Computed values

According to r²SCAN, AuCuNiSr (Pm) (1 + 1 superlattice) has a density of 8.073 g/cc, an average nearest-neighbour interatomic distance of 2.580 Å, a cell length a of 5.744 Å, a b-axis length of 4.278 Å, a unit-cell parameter c of 7.229 Å and an angle β between the conventional lattice vectors a and c of 109.6 deg. According to r²SCAN, TiNbC (P3m1) (1 + 1 superlattice) has a density of 6.246 g/cc, an average nearest-neighbour interatomic distance of 2.153 Å, a cell length a of 3.083 Å, a unit-cell parameter c of 4.934 Å, a mean nearest-neighbour (NN) distance of titanium for a coordination number of 3 of 2.135 Å and a mean nearest-neighbour (NN) distance of niobium for a coordination number of 3 of 2.187 Å. According to r²SCAN, CuAgO3 (C2) (1 + 1 superlattice) has a density of 6.498 g/cc, an average nearest-neighbour interatomic distance of 1.873 Å, a cell length a of 10.03 Å, a b-axis length of 3.599 Å, a unit-cell parameter c of 7.836 Å and an angle β between the conventional lattice vectors a and c of 127.6 deg. According to PBEsol, CaCl2 (P42/mnm) has a density of 2.211 g/cc, an average nearest-neighbour interatomic distance of 2.720 Å, a cell length a of 6.347 Å, a unit-cell parameter c of 4.139 Å and a mean nearest-neighbour (NN) distance of chlorine for a coordination number of 3 of 2.721 Å. Experiment gives CaCl2 (hydrophilite, Pnnm) a density of 2.17 g/cm³ (synthetic, calculated from lattice constants, X-ray cell). According to r²SCAN, Ta2Si3 (C2/m) has a density of 9.899 g/cc, an average nearest-neighbour interatomic distance of 2.578 Å, a cell length a of 8.952 Å, a b-axis length of 3.540 Å, a unit-cell parameter c of 6.310 Å and an angle β between the conventional lattice vectors a and c of 131.5 deg. At the r²SCAN level, Co4Ir2MoNb (Pm) (1 + 1 superlattice) shows a density of 13.24 g/cc, an average nearest-neighbour interatomic distance of 2.519 Å, a cell length a of 5.240 Å, a b-axis length of 4.223 Å, a unit-cell parameter c of 5.279 Å and an angle β between the conventional lattice vectors a and c of 119.7 deg. According to r²SCAN, Ni4ZrHfSi4 (Cmme) (2 + 2 superlattice) has a density of 7.623 g/cc, an average nearest-neighbour interatomic distance of 2.374 Å, a cell length a of 5.288 Å, a b-axis length of 9.613 Å, a unit-cell parameter c of 10.57 Å and a mean nearest-neighbour (NN) distance of hafnium for a coordination number of 16 of 2.961 Å. At the r²SCAN level, Co2La2Si3Ge3 (Pmn2_1) (2 + 2 superlattice) shows a density of 6.571 g/cc, an average nearest-neighbour interatomic distance of 2.455 Å, a cell length a of 4.251 Å, a b-axis length of 8.525 Å, a unit-cell parameter c of 9.733 Å and a mean shortest distance from Si to any other atom of 2.285 Å. At the r²SCAN level, Pd2AlCd (Fm-3m) shows a density of 9.360 g/cc, an average nearest-neighbour interatomic distance of 2.728 Å, a cell length a of 6.299 Å and a mean nearest-neighbour (NN) distance of aluminum for a coordination number of 8 of 2.728 Å. According to r2SCAN+D3(BJ), NbSeS (P3m1) (1 + 1 superlattice) has a density of 5.511 g/cc, an average nearest-neighbour interatomic distance of 2.514 Å, a cell length a of 3.424 Å, a unit-cell parameter c of 6.053 Å, a mean nearest-neighbour (NN) distance of selenium for a coordination number of 3 of 2.597 Å and a mean nearest-neighbour (NN) distance of sulfur for a coordination number of 3 of 2.473 Å. According to r²SCAN, HfZrNi2Au2Al2 (P-3m1) (2 + 2 superlattice) has a density of 10.62 g/cc, an average nearest-neighbour interatomic distance of 2.550 Å, a cell length a of 4.247 Å, a unit-cell parameter c of 16.72 Å, a mean shortest distance from Zr to any other atom of 2.547 Å and a mean shortest distance from Hf to any other atom of 2.505 Å. According to r²SCAN, Ag (Im-3m) has a density of 10.24 g/cc, a cell length a of 3.271 Å and a mean nearest-neighbour (NN) distance of silver for a coordination number of 8 of 2.832 Å. Measurements on Ag (Fm-3m) find a density of 10.5 g/cm³ (pure). According to HSE06, WMoBa2O8 (I-4) (1 + 1 superlattice) has a density of 5.585 g/cc, an average nearest-neighbour interatomic distance of 1.937 Å, a cell length a of 5.642 Å, a unit-cell parameter c of 12.75 Å, a mean nearest-neighbour (NN) distance of tungsten for a coordination number of 4 of 1.783 Å and a mean nearest-neighbour (NN) distance of molybdenum for a coordination number of 4 of 1.762 Å. At the PBEsol level, AuCoCaGe2 (I-4m2) shows a density of 8.213 g/cc, an average nearest-neighbour interatomic distance of 2.616 Å, a cell length a of 4.138 Å, a unit-cell parameter c of 10.42 Å and a mean nearest-neighbour (NN) distance of germanium for a coordination number of 5 of 2.479 Å. At the r²SCAN level, LuY (P-3m1) (4 + 4 superlattice) shows a density of 7.000 g/cc, an average nearest-neighbour interatomic distance of 3.461 Å, a cell length a of 3.594 Å, a unit-cell parameter c of 22.38 Å, a mean nearest-neighbour (NN) distance of lutetium for a coordination number of 12 of 3.508 Å and a mean nearest-neighbour (NN) distance of yttrium for a coordination number of 12 of 3.570 Å. At the r²SCAN level, Ir2VTa (P4/mmm) (3 + 3 superlattice) shows a density of 17.29 g/cc, an average nearest-neighbour interatomic distance of 2.705 Å, a cell length a of 2.816 Å, a unit-cell parameter c of 22.39 Å, a mean nearest-neighbour (NN) distance of vanadium for a coordination number of 12 of 2.709 Å and a mean nearest-neighbour (NN) distance of tantalum for a coordination number of 12 of 2.809 Å. At the PBEsol level, CoMoTaTi (Imm2) shows a density of 10.83 g/cc, an average nearest-neighbour interatomic distance of 2.655 Å, a cell length a of 3.179 Å, a b-axis length of 4.276 Å, a unit-cell parameter c of 8.656 Å and a mean nearest-neighbour (NN) distance of tantalum for a coordination number of 14 of 2.853 Å. At the r²SCAN level, BiCuPtBa2Sb (P-6m2) (1 + 1 superlattice) shows a density of 7.863 g/cc, an average nearest-neighbour interatomic distance of 2.968 Å, a cell length a of 4.616 Å, a unit-cell parameter c of 9.888 Å, a mean nearest-neighbour (NN) distance of antimony for a coordination number of 3 of 2.665 Å and a mean nearest-neighbour (NN) distance of bismuth for a coordination number of 3 of 2.665 Å. According to PBEsol, LiLa2AuO2S2 (P-4m2) has a density of 6.910 g/cc, an average nearest-neighbour interatomic distance of 2.442 Å, a cell length a of 4.012 Å, a unit-cell parameter c of 8.625 Å and a mean nearest-neighbour (NN) distance of sulfur for a coordination number of 4 of 2.531 Å. At the r²SCAN level, Al2CuRuCo (Pmn2_1) (2 + 2 superlattice) shows a density of 7.410 g/cc, an average nearest-neighbour interatomic distance of 2.492 Å, a cell length a of 2.925 Å, a b-axis length of 5.826 Å, a unit-cell parameter c of 14.60 Å and a mean nearest-neighbour (NN) distance of ruthenium for a coordination number of 8 of 2.564 Å. At the r²SCAN level, InNb2Ta (P2/c) (2 + 2 superlattice) shows a density of 10.21 g/cc, an average nearest-neighbour interatomic distance of 2.811 Å, a cell length a of 5.588 Å, a b-axis length of 10.84 Å, a unit-cell parameter c of 9.342 Å and an angle β between the conventional lattice vectors a and c of 123.9 deg. At the r²SCAN level, Zn2Au2CaSr (P2_1/c) (2 + 2 superlattice) shows a density of 8.070 g/cc, an average nearest-neighbour interatomic distance of 2.804 Å, a cell length a of 9.136 Å, a b-axis length of 7.836 Å, a unit-cell parameter c of 7.501 Å and an angle β between the conventional lattice vectors a and c of 90.03 deg. According to HSE06, GaInY2C2O2 (P3m1) (1 + 1 superlattice) has a density of 5.964 g/cc, an average nearest-neighbour interatomic distance of 2.138 Å, a cell length a of 3.529 Å, a unit-cell parameter c of 10.80 Å, a mean nearest-neighbour (NN) distance of gallium for a coordination number of 4 of 2.092 Å and a mean nearest-neighbour (NN) distance of indium for a coordination number of 4 of 2.220 Å. At the r²SCAN level, In3Au2 (P-3m1) shows a density of 10.54 g/cc, an average nearest-neighbour interatomic distance of 2.818 Å, a cell length a of 4.594 Å, a unit-cell parameter c of 6.362 Å and a mean nearest-neighbour (NN) distance of gold for a coordination number of 11 of 3.165 Å.